crystal	symmetry	case	functional	remark	result
baddeleyite-type hafnium dioxide	-	S on the O site, O site in a shell of 3 Hf, mean radius 2.08 Å, charge states +5 and +4 with net moments of 1 μB and 0 μB respectively	HISS	it has rearranged away from the named sites; one charge is never the lowest (negative U); the same atoms are lower as another defect; an unsure charge correction; such values missed their lab check	PL FWHM (0 K, electron capture, initial charge +5) 0.51 eV
gaseous AlMe2Cl(thf)	-	thf: tetrahydrofuran	PBE0-D3(BJ)	-	distance from the central Al to the ligand C atom 1.958 Å; distance from the central Al to the ligand Cl atom 2.175 Å; distance from the central Al to the ligand O atom 1.950 Å; intrinsic atomic orbital charge on the central Al 1.07 e; net atomic charge of the central aluminum atom by Bader partitioning 2.38 e
h-BN	P63/mmc	C on B's site, at the measured lattice, charge 0, spin 1/2, about C3v symmetry, nucleus: B with 3 N at 1.44 to 1.45 Å, 2.49 Å from the atom with the most spin, mean of 6 alike	r2SCAN on HSE06 geometries	-	boron-11 quadrupole coupling constant (QCC) 3.48 MHz; local spin population from Voronoi analysis 0.034 electrons
breakup of the free negative ion ClCN⁻ into CN⁻ and Cl fragments	-	parent molecule: cyanogen chloride	ωB97M-V//ωB97X-D3(BJ)	not checked against measurements	0 K dissociation energy 1.40 eV
amorphous Si3N4 with surface densities of 4.3 NH2 and 4.3 NH per nm²	-	reaction C4H11O3Si* + H* → C4H10 + H2O3Si* at a full inhibitor layer of butyltrihydroxysilane (bound by Si(nBu)(OH)3 + NH2* → SiC4H11O3* + NH3; 3.4 per nm²), surface cell area 1.16 nm²	transition-state theory on r2SCAN+rVV10	this method missed its lab check on layers' densities and losses; its edge-sharing tetrahedra may be unusually reactive; one patch of a glass that a learned potential made; the slab has a lower form	Arrhenius activation energy of the forward reaction at 250 °C 2.93 eV; logarithmic forward prefactor log10(ν_f/s⁻¹) at 250 °C 12.3; log10 of the forward reaction rate constant in s⁻¹, T = 250 °C -15.9; log10 of the reverse rate constant in s⁻¹ at 250 °C -19.7
pre-reaction complex of the gas-phase oxidative addition IrCl(CO)2 + SiH2Cl2 → Ir(SiH2Cl)Cl2(CO)2	-	S = 0	ωB97X-D3(BJ)	-	silicon–chlorine distance for the bond that the reaction cleaves 2.13 Å; MBO of the Si–Cl bond that breaks in the reaction 0.89; Ir–Si separation for the bond created by the reaction 3.66 Å; Mayer bond order for the iridium–silicon bond established in the course of the reaction 0.00; Ir–Cl separation for the bond created by the reaction 2.43 Å; Mayer bond order for the iridium–chlorine bond established in the course of the reaction 0.39
gas-phase dissociation W(NMe2)⁻ → W + NMe2⁻	-	-	ωB97M-V//ωB97X-D3(BJ)	not checked against measurements; includes a large, rough spin-orbit shift; a ground state's spin is unsure	0 K dissociation energy 3.55 eV
bare RuAl(110)	-	As atom (bonded to 3 H, and to Ru of the surface) of intact adsorbed AsH3, coverage 1.00 per nm²	r2SCAN ΔSCF on r2SCAN+rVV10 geometries	its lab check passed, but had no case like this; its calibration, in a metal, may not carry over; at best metastable, as a reacted form is lower	Fermi-referenced As 3d5/2 XPS binding energy calibrated to a single measured peak 42.42 eV
the gas-phase reaction CH3N(CH3)CH2CHNCH3 → HN(CH3)2 + CH3NCCH2	-	-	PBE0-D3(BJ)	not checked against measurements	ΔH_r(T = 298 K) 98.4 kJ mol⁻¹; reaction entropy at 298 K and 1 bar 179 J/(mol K)
aqueous cleavage of the Si-Cl bond of Si(OSiH3)2(OH)-Cl (a cluster model of SiO2 with leftover Cl) by F⁻	-	microsolvated by 3 extra waters, 1 mol/L etchant, direct reaction without forming an adduct, not the most favorable path found	ωB97M-V/C-PCM//B3LYP-D4	this method missed its lab check	Δ‡G at 25 °C (greatest increase from the reactants or any preceding local minimum) 37.3 kJ mol⁻¹
amorphous In-Ga-Zn-O (In:Ga:Zn = 4:2:3)	-	O atom (bonded to 1 In and 3 Zn at 1.92 to 2.16 Å), pristine structure from quench run 6	r2SCAN with semicore states	such values missed their lab check; a learned potential made the glass; the sign means little, as η is near 1	¹⁷O quadrupolar coupling constant C_Q -1.83 MHz
gas-phase reaction GaH2(OMe) → GaH3 + HCHO	-	-	transition-state theory on ωB97M(2)//PBE0-D3(BJ)	not checked against measurements; the saddle lies below the separated products	log10 of the HPL rate constant k∞ in s⁻¹ at 200 °C -3.4; log10 of the HPL rate constant k∞ in s⁻¹ at 300 °C -0.5; log10 of the HPL rate constant k∞ in s⁻¹ at 400 °C 1.6
W substituting for Ti at the (131) twin boundary in C54 TiSi2	-	substituting for Ti 0.4 Å from the boundary plane, one solute atom per 0.73 nm², with a the shortest axis and c the longest	r²SCAN	not checked against measurements	segregation energy relative to a substitutional site in bulk TiSi2 (negative = favorable segregation) 0.09 eV
aqueous cleavage of the Si-B bond of Si(OH)3-BH3⁻ (a cluster model of boron-doped silicon) by OH⁻	-	reactants plus 3 explicit H2O, etchant conc. 1 M, dissociative mechanism	DLPNO-CCSD(T)/CBS//B3LYP-D4 plus ωB97M-V/SMD solvation	this method missed its lab check; the change with temperature is unreliable; continuum solvation is poor at so high a charge	log10 of the pseudo-first-order Eyring rate constant per bond in s⁻¹ at 80 °C and 1 mol/L etchant -9.6
monoclinic (P21/c) Hf0.5Zr0.5O2 with Sc on 6.25% of the cation sites, compensating vacancies on 1.56% of the O sites and uncompensated vacancies on 1.56% of the O sites	-	stress-free, one quasi-random Hf15Zr15Sc2O62 cell	r²SCAN	not checked against measurements	mean static dielectric constant at fixed strain 18.6; mean electronic dielectric constant 4.82; lowest principal clamped static permittivity ε^S 15.8; intermediate principal value of the clamped static dielectric tensor 19.3; largest principal static ε_r at constant strain 20.8
amorphous SiO2 with 4.1 OH/nm²	-	reaction O-[C4H12NSi]* + AlMe3 → O-AlMe2* + [C4H12NSi]Me (AlMe3 = trimethylaluminium) at a full inhibitor layer of bis(dimethylamino)dimethylsilane (bound by SiMe2(NMe2)2 + H* → SiC4H12N* + C2H7N; 2.1 per nm²), less one molecule per cell,, 1.45 nm² supercell, gas pressure 10 Pa	transition-state theory on optB88-vdW//r2SCAN+rVV10	not checked against measurements; one patch of a glass that a learned potential made; the reference layer relaxed to a lower form; the slab has a lower form; with estimated vibrations	log10 of the first-order rate constant for reaction of the adsorbed species, in s⁻¹, at 250 °C -6.7
a (001) superlattice of rutile TiO2 and GeO2	-	1 and 1 cation planes in turn, stress-free, space group Cmmm, the ideal rutile cell's axes a ≤ b	PBEsol	the same calculation in r2SCAN+rVV10 missed its lab check; undoped rutile TiO2 comes out much too soft	soft-mode wavenumber along a 234 1/cm; soft-mode frequency along the b axis 234 1/cm; soft-mode frequency along the c axis 96 1/cm; proportion of the ionic dielectric response along a arising from the soft phonon 0.53; ratio of the soft-mode dielectric strength to the ionic permittivity along b 0.53; ratio of the soft-mode dielectric strength to the ionic permittivity along c 0.86
beryllium–iron neutral-atom pair in isolation	-	lowest state identified, atoms colliding head-on, vs. initial relative kinetic energy	scalar-relativistic PBE0	not checked against measurements	apsis of the collision at 1 eV 1.564 Å; apsis of the collision at 3 eV 1.360 Å; apsis of the collision at 10 eV 1.111 Å; apsis of the collision at 30 eV 0.876 Å; apsis of the collision at 100 eV 0.655 Å; apsis of the collision at 300 eV 0.4613 Å
Cl on O's site in amorphous In-Ga-Zn oxide (In:Ga:Zn = 2:3:1)	-	at an O site originally bonded to Ga at 1.83 Å, In at 2.01 Å, In at 2.33 Å, Fermi level at the conduction band minimum, against ½Cl2 and ½O2	HISS	a learned potential made the glass; not checked against measurements; one site in one model	charged-state formation energy (q = +1) 2.82 eV
otherwise H-terminated Si(001)-(2×1)	-	reaction Si3H8(g) → SiH(SiH3)2* + H* (dissociative adsorption; SiH(SiH3)2 goes to the Ge atom and H to the Si atom) at the two atoms of one dimer (bare Si and bare Ge), 2.36 nm² supercell	transition-state theory on r2SCAN+rVV10	this method missed its lab check on barriers	log10 r (r in s⁻¹ per free site), from the gas phase at 1 Torr and 400 °C 2.6; log10 r (r in s⁻¹ per free site), from the gas phase at 1 Torr and 600 °C 2.2; log10 r (r in s⁻¹ per free site), from the gas phase at 1 Torr and 800 °C 2.0; log10 r (r in s⁻¹ per free site), from the gas phase at 1 Torr and 1000 °C 1.9; log10(k/s⁻¹) from the adsorbed state at 400 °C 10.4; log10(k/s⁻¹) from the adsorbed state at 600 °C 10.8
Ru	Fm-3m	in tension along [100], other stresses relaxed	r²SCAN	past the first instability in r2SCAN	lateral strain in the [010] direction at 22.5% elongation -4.9 %; lateral strain in the [010] direction at 25% elongation -5.4 %; lateral strain in the [010] direction at 27.5% elongation -5.8 %; lateral strain in the [010] direction at 30% elongation -6.3 %
an N dangling bond (backed by two Si) near the interface of Si3N4 on the polar faces of Al0.25Ga0.75N	-	3.4 Å into the amorphous Si3N4 from interface 2, the N face, (000-1), of Al0.25Ga0.75N against Si3N4, Fermi level at the VBM of Al0.25Ga0.75N, against H2 molecules	HISS	one site in one model; the defect moves or rebonds away from this site; not checked against measurements	defect formation energy from the H-passivated site, charge state +1 0.40 eV
AlSb (aluminium antimonide)	F-43m	coherent twin interface on the (111) plane, rotational twin, free-hole concentration 2×10²⁰ cm⁻³	PBEsol on r2SCAN geometries	not checked against measurements	fault energy per unit area 8.8 mJ/m²
a-WO3 (4.1 OH/nm², model of W native oxide) vs. a-SiO2 (4.1 OH/nm²)	-	initial uptake of (cyclopentadienyl)tris(dimethylamido)hafnium with no inhibitor, precursor pressure at the surface 10 Pa	transition-state theory on optB88-vdW//r2SCAN+rVV10 (no better than guessing on published processes)	r2SCAN+rVV10 missed its lab check on sticking probabilities; first steps on ideal surfaces, not a film's selectivity; one patch of a glass that a learned potential made; the slab has a lower form; this approach missed its lab check on selectivity; uptake on oxidised W may be too high	log10 of the uptake rate ratio, surface-oxidized W versus SiO2, 150 °C 0.0; log10 of the uptake rate ratio, surface-oxidized W versus SiO2, 250 °C 0.0; log10 of the uptake rate ratio, surface-oxidized W versus SiO2, 350 °C 0.0